DFT results

| crystal | space group | case | method | remark | result |
|---|---|---|---|---|---|
| hexagonal krypton | P6₃/mmc | under an applied pressure of 1 GPa | MS2 | - | directional harmonic mean hole mass ⟨1/m_h*⟩⁻¹ 2.050 m_e |
| Cu5Zn4In | P4/mmm | - | r2SCAN+SOC | - | density of electronic states g(E) within roughly 0.2 eV on either side of the Fermi level 0.219 states/eV per atom |
| Ag5SbO4Se | P4/nmm | - | DFT (r2SCAN) | - | cell volume per atom 17.3 A^3/atom |
| NbMoSn2S8 | C2/m | - | MACE-MPA-0 (machine-learned potential) | - | cell volume per atom 22.4 A^3/atom |
| tetragonal MgCdS₂ | P4/mmm | lattice fixed to that of MgCdSe₂ | DFT (PBEsol) | - | polycrystalline shear modulus in the Voigt-Reuss-Hill approximation 27.19 GPa; polycrystalline Young's modulus (Hill) 67.14 GPa; second-order elastic constant C11 85.78 GPa; second-order elastic constant C12 9.97 GPa; second-order elastic constant C13 30.84 GPa; second-order elastic constant C33 64.73 GPa |
| orthorhombic C₂Cl₂FNS | P2₁2₁2₁ | biaxial ε_∥ = +3.6%, (001) plane | optB86b-vdW | - | calculated minimum direct band gap 3.818 eV |
| hexagonal RbBeAs | P6₃/mmc | - | DFT (PBEsol) | - | directional harmonic mean hole mass ⟨1/m_h*⟩⁻¹ 0.308 m_e; polycrystalline shear modulus in the Voigt-Reuss-Hill approximation 30.38 GPa; polycrystalline Young's modulus (Hill) 72.98 GPa; second-order elastic constant C11 111.2 GPa; second-order elastic constant C12 26.18 GPa |
| triclinic SnTeS₄ | P-1 | P-1-type order, 58% pairs of dissimilar atoms | PBE0 | - | calculated band gap E_g 2.18 eV |
| trigonal Ge₃S₂Te₄ | P3m1 | under an applied pressure of 4 GPa | DFT (r2SCAN) | - | calculated band gap E_g 0.00 eV |
| rhombohedral Ga₇P₂N₄Sb | R3m | - | hybrid DFT (HSE06) | doubtful: it includes the strain energy of another functional's geometry | enthalpy of formation -0.16 eV per atom |
| monoclinic AgCu₄NiAl₂ | Pm | lattice fixed to that of AgCu₄NiSn₂ | DFT (LDA) | - | density of electronic states g(E) within roughly 0.2 eV on either side of the Fermi level 0.413 states/eV per atom |
| orthorhombic Ta₂Al₃ | Cmcm | under an applied pressure of 10 GPa | DFT (PBEsol) | - | cell volume per atom 15.3 A^3/atom |
| tetragonal SrGdF₅ | P4/mmm | - | hybrid DFT (HSE06) | - | calculated band gap E_g 8.16 eV |
| In4SeS | P-3m1 | - | optPBE-vdW | - | cell volume per atom 27.9 A^3/atom |
| rhombohedral Cr₂SSe₂ | R-3m | - | rev-vdW-DF2 | - | D_calc 5.204 g/cc; nearest-neighbor distance averaged over all atoms 2.469 angstrom; cell parameter a 3.517 angstrom; length of lattice vector c 26.27 angstrom; average of the 6 shortest interatomic distances from the Cr site 2.494 angstrom |
| Pt6Ag2Zn | Fmmm | +3.6% biaxial strain in the (001) plane, other dimensions held | hybrid DFT (HSE06) | - | density of electronic states g(E) within roughly 0.2 eV on either side of the Fermi level 0.553 states/eV per atom; E_strained − E_unstrained 49.91 meV/atom; mean biaxial stress (tension positive) 12.86 GPa |